Computed values

Pd3Fe (C2/m)
functional: DFT (PBE)
net spin moment: 1.0 Bohr magnetons per atom
expt.: Pd3Fe (Cu3Au type, Pm-3m): saturation moment per atom 1.1 μB (atomically ordered, low temperature)

InScN2 (P3m1), on the lattice of InAlN2
functional: GW (G0W0@PBE)
theoretical E_g^dir: 2.840 eV

TiTa (Cmmm), +2% biaxial strain in the (001) plane
functional: DFT (PBEsol)
remark: without LO-TO splitting
highest phonon wavenumber at q = 0 (without LO–TO splitting): 182 cm-1

In3BP4 (Pm)
functional: HSE06@PBE
theoretical E_g^dir: 0.786 eV